Computed values

Task: estimate the optPBE-vdW result for cubic francium molybdenum silver chloride Fr2MoAgCl6 [Fm-3m, #225].
Answer: Poisson's ratio (Hill average) 0.333, longitudinal speed of sound in a polycrystal 2.977 km/s, transverse speed of sound in a polycrystal 1.491 km/s and elastic Debye temperature 161.7 K

Task: estimate the GGA-PBEsol result for tetragonal CuGa2AsS2 [I-4m2, #119].
Answer: volume 19.7 Å³ per atom

Task: estimate the r2SCAN+SOC result for tetragonal Ca2Fe2OS2F2 [I4/mmm, #139].
Answer: net magnetic moment 0.89 μB per atom

Q: What does HSE give for tetragonal intermetallic Fe3Ir4Ga [P4/mmm, #123]?
A: The density of states within about 0.2 eV of the Fermi level is 0.232 states/eV per atom, the spin polarisation near the Fermi level is -47.44 % and the largest spin moment on one atom is 3.705 μB.

Task: estimate the PET-MAD-S 1.6 (machine-learned potential) result for rhombohedral yttrium tungsten oxide Y6WO12 [R-3, #148] (under uniaxial strain of +2.4% in the [0001] direction, other dimensions fixed).
Answer: energy relative to the unstrained cell 6.000 meV/atom and uniaxial stress, positive in tension 5.727 GPa

Task: estimate the GGA-PBEsol result for rhombohedral ordered Hg0.8Zn0.2S0.8Se0.2 [R3m, #160] (with the lattice vectors of Cd4ZnS4Se).
Answer: lowest optical phonon at the zone centre (negative if imaginary) 19.09 cm⁻¹

Task: estimate the SG4 result for double perovskite NaLa2TaO6 ((010) in-plane biaxial strain of -2.4%).
Answer: energy relative to the unstrained cell 8.896 meV/atom and mean in-plane stress, positive in tension -4.271 GPa

Task: estimate the HSE result for monoclinic Na2HgSiS3Se [Cm, #8] (with the lattice vectors of Ag2HgSiS3Se).
Answer: mean distance to the nearest neighbour 2.304 Å and mean distance from the Na site to its 4 nearest neighbours 2.623 Å